DFT results

Crystal & Symmetry & Case & Method & Remark & Result \\
\hline
substrate-free HfO$_{2}$ film with a thickness of 8 cation layers, cut parallel to the (011) plane of the polar Pca21 crystal & - & polar direction c, strained +1.5% along both in-plane directions, compensating ions added per 38 Å² cell: 1 OH⁻ on the positive side, 1 H⁺ on the negative side & r2SCAN+rVV10 & not checked against measurements & average Bader charge per cation in cation layer 7 from the P+ surface 2.68 e; average Bader charge per cation in cation layer 8 from the P+ surface 2.61 e \\
gas-phase reaction V(SiMe3)Cl3 → VCl3 + SiMe3 & - & - & a collision-limit estimate on r2SCAN-D4//PBE0-D3(BJ) & not checked against measurements & log10 of the upper limit to the high-pressure-limit rate constant (s⁻¹) at 200 °C 0.3; log10 of the upper limit to the high-pressure-limit rate constant (s⁻¹) at 300 °C 3.5; log10 of the upper limit to the high-pressure-limit rate constant (s⁻¹) at 400 °C 5.8 \\
a-InGaZnO$_{4}$ at a low density of 5.53 g/cm³ & - & In atom (neighbours O at 2.05, 2.09, 2.16 and 2.21 Å; nearest metal Ga at 3.13 Å; 2.09 Å from the defect) at an O vacancy (charge +1; the missing O was bonded to 1 In, 1 Ga and 1 Zn; nearest metals Ga at 1.9 Å, In at 2.1 Å, Zn at 2.7 Å, Zn at 2.8 Å and Zn at 3.4 Å) & DFT (r2SCAN) & not checked against measurements; a learned potential made the glass; it may ionize in a larger cell; this method's Ga and In couplings were 30 to 70% too small in two measured radicals; the isotropic part lacks core polarization; this form is never the stable one in HSE06 & ¹¹⁵In isotropic hyperfine coupling constant 943 MHz; ¹¹⁵In HFCC (smallest-magnitude principal component) 912 MHz; ¹¹⁵In hyperfine interaction along the principal axis of second-strongest coupling 915 MHz; largest-magnitude principal value of the ¹¹⁵In hyperfine tensor 1003 MHz \\
gas-phase dissociative ionization e⁻ + Si(NMe2)(OH) → Si(NMe2)⁺ + OH + 2 e⁻ & - & - & PBE0-D3(BJ)//ωB97X-D3(BJ) & not checked against measurements & 0 K thermochemical limit for the reaction 11.48 eV \\
Si–Si bond cleavage by water in the Si cluster model SiH$_{2}$(OH)-Si(SiH$_{3}$)$_{3}$ in the aqueous phase & - & microsolvated by 3 additional waters, in pure water, direct adduct-free channel & ωB97M-V/SMD//B3LYP-D4 & this method missed its lab check; the change with temperature is unreliable & Gibbs energy of activation at 80 °C taken as the largest increase from the reactants or any preceding minimum 78.7 kJ mol⁻¹; common logarithm of the transition-state theory (TST) rate per bond per second in pure water at 80 °C 1.2; Gibbs energy of activation at 160 °C taken as the largest increase from the reactants or any preceding minimum 89.6 kJ mol⁻¹; common logarithm of the transition-state theory (TST) rate per bond per second in pure water at 160 °C 2.2 \\
aqueous-phase scission of the boron–nitrogen bond in B(OH)$_{2}$-NHSiH$_{3}$ (a molecular model for SiBN) by HF & - & associative pathway, 3 additional explicit waters, etchant concentration 1 mol/L & LC-ωPBE-D3(BJ)/SMD//B3LYP-D4 & this method missed its lab check & Gibbs energy of activation at 25 °C taken as the largest increase from the reactants or any preceding minimum 72.7 kJ mol⁻¹; log₁₀(k$_{TST}$/s⁻¹) per bond (25 °C, [etchant] = 1 M) 0.1 \\
I/Pt(111) with 11.2 I atoms nm⁻² adsorbed on the originally clean surface & - & 0.80 nm² supercell & r2SCAN+rVV10 & a rebuilt layer, which a real surface needn't reach; r2SCAN+rVV10's magnetism here may be an artefact & average Bader charge, before surface modification, on surface Pt atoms that receive 1 added I -0.05 e; mean net atomic charge (Bader) after modification, surface Pt with 1 added I neighbours -0.03 e; mean interatomic distance, prior to modification, along the Pt–Pt back bonds that stay intact, for surface Pt binding 1 added I 2.783 Å; d$_{bb}$(Pt–Pt), mean over intact back bonds, after modification, surface Pt bonded to 1 added I 2.786 Å \\
Zr(NMe2)4 adsorbed on Si(110), with one H on each top Si atom & - & non-dissociative adsorption, θ = 0.80 nm⁻² & r2SCAN+rVV10 & - & net charge of the adsorbed species by Bader partitioning 0.01 e; vacuum-level change caused by the adsorbate -0.13 eV \\
pair of neutral Te and I atoms in vacuum & - & interaction energy as a fraction of the bare internuclear repulsion, lowest state identified & scalar-relativistic r2SCAN & not checked against measurements & Coulomb screening factor for atoms 0.8 Å apart 0.0159; Coulomb screening factor for atoms 0.9 Å apart 0.0115; Coulomb screening factor for atoms 1 Å apart 0.00820; Coulomb screening factor for atoms 1.1 Å apart 0.00593; Coulomb screening factor for atoms 1.2 Å apart 0.00435; Coulomb screening factor for atoms 1.3 Å apart 0.00323 \\
pristine (101) face of TiO$_{2}$ in the anatase structure & - & ordered monolayer of the carboxylic acid C11H5F17O2 (R-COOH → RCOO* + H*, R = 1H,1H,2H,2H-perfluorodecyl, H* on a surface anion), packing density 2.07 molecules/nm², 2 per supercell & BEEF-vdW on rev-vdW-DF2 geometries & not checked against measurements & ΔE$_{rxn}$ per molecule (vs uncoated surface + gas, negative if favourable) -1.71 eV \\
a regular O atom near the interface of amorphous Al2O3 on amorphous InGaZn4O7 & - & 3.7 Å into the amorphous InGaZn4O7 from interface 1, total charge +1, reaction: O-H → H on another O, sought towards the channel's middle & DFT (r2SCAN) & one path at one site in one model; the reactants have a lower arrangement; only H's modes are counted; not checked against measurements & ZPE correction to E$_{a}$,fwd with ordinary hydrogen (protium) -0.141 eV; change in forward barrier height due to zero-point energy, deuterated -0.100 eV; change in reverse barrier height due to zero-point energy, H case -0.136 eV; ΔE$_{ZPE}$,rev (D) -0.096 eV; ΔZPE of reaction for H -0.005 eV; change in reaction energy due to zero-point energy, deuterated -0.003 eV \\
aqueous-phase scission of the silicon–carbon bond in Si(NH$_{2}$)$_{3}$-CH$_{2}$SiH$_{3}$ (a molecular model for SiCN) by HF & - & associative pathway, 3 additional explicit waters, etchant concentration 1 mol/L & ωB97M-V/C-PCM//B3LYP-D4 & this method missed its lab check; the change with temperature is unreliable; probably overstates the barrier, as another protonated group would leave first & log₁₀(k$_{TST}$/s⁻¹) per bond (80 °C, [etchant] = 1 M) -4.8 \\
the gas-phase reaction Pd(Me-amd)2 → Pd(Me-amd) + Me-amd & - & Me-amd: N,N'-dimethylacetamidinato & ωB97M(2)//PBE0-D3(BJ) & not checked against measurements & reaction enthalpy for bond cleavage at 298 K 356.3 kJ mol⁻¹ \\
amorphous ternary oxide containing gallium and zinc in a mole ratio of 1 to 5 & - & O vacancy (charge +1; the missing O was bonded to 2 Ga and 1 Zn; nearest metals Ga at 1.4 Å, Ga at 1.7 Å, Zn at 2.6 Å, Zn at 3.1 Å and Zn at 3.2 Å) & LAK on r2SCAN geometries & not checked against measurements; a learned potential made the glass; the structure isn't a minimum in HSE06; this form is never the stable one in HSE06 & rms width of the whole ESR spectrum from In, Ga and H hyperfine coupling 40.7 mT; standard deviation of the complete electron paramagnetic resonance line shape from hyperfine coupling to all indium, gallium and hydrogen nuclei but the single largest contributor 25.5 mT; spin PR (fraction of the ~150-atom supercell) 0.060 \\
gas-phase dissociation MgH(OEt)⁺ → MgH + OEt⁺ (rearranged) & - & - & ωB97M-V//ωB97X-D3(BJ) & not checked against measurements & dissociation energy (T = 0 K) 1.50 eV \\
aqueous cleavage of the Sn-O bond of Sn(CH3)(OH)2-OSn(OH)2CH3 (a cluster model of a tin-oxo resist) by H2PO4⁻ & - & 3 added explicit waters, c(etchant) = 1 mol/L, via initial addition of the new group to the metal & ωB97M-V/SMD//B3LYP-D4 & this method missed its lab check; the metal has fewer neighbors than in many solids, so may react far more easily than its film; the metal may hold too few waters; ωB97M-V's barriers on metals are below measured ones; forms with a further bridge, which can be much lower, were left out & in vacuo electronic energy contribution to the free energy of activation at 25 °C -26.5 kJ mol⁻¹; continuum solvation contribution to ΔG‡ at 25 °C 70.8 kJ mol⁻¹; ZPE contribution to ΔG‡ at 25 °C -3.4 kJ mol⁻¹; ΔH‡_thermal (25 °C, excl. ZPE) 0.4 kJ mol⁻¹; −TΔS‡ at 25 °C -2.6 kJ mol⁻¹ \\
dissociative electron capture by Ni(OH) in the gas phase to form Ni⁻ and OH & - & - & CCSD(T)//ωB97X-D3(BJ) & not checked against measurements; spin-contaminated & 0 K thermochemical limit for the reaction 2.27 eV \\
interstitial carbon near the 4H-SiC(11$\bar{2}$0)/SiO$_{2}$ interface & - & amorphous SiO$_{2}$ side of interface 1, depth 0.9 Å, bound to 1 C and 2 Si in the +2 charge state, 1 C and 2 Si in the -2 state & hybrid DFT (HSE06) & one site in one model; its depth differs with its charge; this method missed its lab check & ε(+2/+1) − E$_{VBM}$, 4H-SiC 0.15 eV; +2/+1 transition level below the CBM of 4H-SiC 2.98 eV; trap energy E$_{T}$ − E$_{V}$ for the +2/+1 transition, with respect to the a-SiO$_{2}$ valence band 2.54 eV; separation between the amorphous SiO$_{2}$ conduction-band edge and the +2/+1 trap level, E$_{C}$ − E$_{t}$ 4.93 eV \\
PtAl & P2$_{1}$3 & point defect O$_{\mathrm{i}}$ & DFT (r2SCAN) & - & relaxation volume V$_{rel}$ calculated with a supercell of 216 lattice sites 13.1 Å3; nearest defect atom–Al distance 1.82 Å; Bader net charge of the oxygen atom forming the defect -1.67 e \\
hydroxylated α-cristobalite SiO$_{2}$(101) with 4.9 single silanols per nm² & - & reaction O-Zr(C5H5)(NMe2)2* + H2O + H2O → O-Zr(C5H5)(NMe2)(OH)* + HNMe2 + H2O (co-reactant's ligand exchange; following O-H* + ZrCp(NMe2)3 → O-Zr(C5H5)(NMe2)2* + HNMe2; the grafted Zr is bonded to one O of the surface), 1.63 nm² supercell & r2SCAN+rVV10 & - & ZPE shift of the forward reaction barrier, from the adsorbed state -0.15 eV; ZPE correction to the apparent activation barrier, measured from the separated reactants 0.11 eV; zero-point correction to the co-adsorption energy of both molecules before reaction 0.26 eV; zero-point vibrational energy (ZPVE) correction to the reaction energy between separated reactants and separated products 0.04 eV \\
the gas-phase reaction AlH2(CH3O) → AlH2 + CH3O & - & - & rev-vdW-DF2//PBE0-D3(BJ) & not checked against measurements & Δ$_{r}$H(298 K) 458.6 kJ mol⁻¹ \\
OH-substituted 1T-SnSe$_{2}$ single layer, OH on the Se sublattice, free-standing & - & - & r2SCAN+rVV10 & depends on the cell's size; a lower bound, as the guest's own compounds aren't counted; not checked against measurements & E$_{f}$ (q = 0), Sn-rich, μ_O from O$_{2}$ gas and μ_H from H$_{2}$ gas -2.52 eV; E$_{f}$ (q = 0), Se-rich, μ_O from O$_{2}$ gas and μ_H from H$_{2}$ gas -1.96 eV \\
CH$_{2}$NCH* dissociation to CH$_{2}$N* + CH* on Si-terminated WSi$_{2}$(112) (tetragonal phase) & - & - & rev-vdW-DF2 & the barrier may be too low, as DFT didn't follow the whole path & transition-state C–N bond length for the bond being broken 2.29 Å; modulus of the imaginary harmonic frequency of the transition structure on a rigid slab 163 cm-1; transition-state net Bader charge of the adsorbate -2.87 e; ZPE(TS) − ZPE(reactant state) -0.08 eV \\
Si-terminated hexagonal MoSi$_{2}$(10$\bar{1}$1) covered with atomic molybdenum & - & supercell area of 1.07 nm² & rev-vdW-DF2 & the surface itself rearranges; at best metastable in rev-vdW-DF2; may be far too high, as forms that rebuild the surface were set aside & work function at an adsorbate density of 19.7 nm⁻² 4.47 eV; average net Bader charge on each adsorbate at 19.7 nm^-2 0.08 e \\